Simulation summary

atomic H adsorbed on α-cristobalite SiO2(101) with 4.9 Cl per nm², coverage 0.61 per nm² | ωB97M-V//r2SCAN+rVV10 (remark: not checked against measurements) | E<sub>slab</sub>+ads − E<sub>slab</sub> − E<sub>ads</sub>,free: 0.03 eV | adsorption energy with respect to 1/2 H<sub>2</sub>(g): 2.38 eV